a VCr₂(010) slab (#63) (18.2 Å film) was studied in DFT (r2SCAN), where its work function equals 4.90 eV. Within hybrid DFT (HSE06), a (001) film of ZrTiSi (about 7 Å thick (on the ordered crystal's own axes), with Hf for the outermost Zr) is found to have a work function of 3.28 eV. a Ba₄AgIn(101) slab (#123) (15.9 Å film) was studied in hybrid DFT (HSE06), where its work function equals 2.26 eV. Within r²SCAN+SOC, an atomically thin sheet of SnSb₃Te₆ (#8) (2 layers) is found to have a work function of 4.87 eV. Within DFT (r2SCAN), the (010) surface of CoNi3Si4 (Pmc21) (11.3 Å film) is found to have a work function of 4.34 eV. a TiCu₃Al₂(10-10) slab (#194) (10.6 Å film) was studied in DFT (LDA), where its work function equals 4.58 eV. A (100) slab of Y₂Ni₂Sn (about 7 Å thick (on the ordered crystal's own axes), with Pt for the outermost Ni) was studied in DFT-PBEsol, where its work function equals 3.24 eV. Within hybrid DFT (HSE06), a (110) slab of SrCa₂Al (about 8 Å thick (on the ordered crystal's own axes), with Y for the outermost Ca) is found to have a work function of 3.17 eV. Within DFT (r2SCAN), a (010) slab of Sr₃Al₂Ge₂ (about 7 Å thick, with In for the outermost Al) is found to have a work function of 3.36 eV. The (0001) surface of Mg3YZn3 (P63/m) (6.8 Å film) was studied in DFT (LDA), where its work function equals 3.98 eV. Within SCAN+rVV10, a Nb₃W(0001) slab (#166) (4.6 Å film) is found to have a work function of 3.66 eV. A (001) slab of NiPt (about 8 Å thick, with Fe for the outermost Ni) was studied in hybrid DFT (HSE06) (remark: doubtful: the cells may be in different spin or electronic states, so their differences needn't come from the stated change), where its work function equals 5.07 eV. an IrIn₂O₆(001) slab (#136) (19.7 Å film) was studied in DFT-PBEsol (remark: doubtful), where its work function equals 5.09 eV. Within mBEEF, a RuPdGa₂(110) slab (#123) (6.5 Å film) is found to have a work function of 4.85 eV. a Co₂NiSi₃(10-10) slab (#164) (13.5 Å film) was studied in DFT-PBEsol, where its work function equals 4.95 eV. a ZnTe(001) slab (#59) (8.6 Å film) was studied in BEEF-vdW, where its work function equals 5.14 eV. Measurements on ZnTe (cubic, F-43m) find a work function of 5.43 eV (300 K). Within DFT-PBEsol, a Ta₂NbMo₅(100) slab (#139) (6.7 Å film) is found to have a work function of 4.75 eV. Within BEEF-vdW, a Co₂Pt₆Ni(010) slab (#69) (11.2 Å film) is found to have a work function of 5.61 eV. Within DFT (r2SCAN), the (11-20) surface of TaRuGe (P-6m2) (4.3 Å film) is found to have a work function of 4.57 eV. Within hybrid DFT (HSE06), an Y₆Bi₃TeSe₂(010) slab (#12) (19.2 Å film) is found to have a work function of 3.12 eV. a BaZnAl₂(11-20) slab (#166) (4.3 Å film) was studied in DFT-PBEsol, where its work function equals 3.53 eV. A (010) slab of InAuZrTe₃ (about 8 Å thick (on the ordered crystal's own axes)) was studied in DFT-PBEsol, where its work function equals 4.05 eV. Within DFT (r2SCAN), the (110) surface of NbPd3Zn2 (P4/mmm) (4.0 Å film) is found to have a work function of 4.44 eV. Within DFT (r2SCAN), an Au₃Sb₂(010) slab (#72) (22.7 Å film) is found to have a work function of 4.71 eV.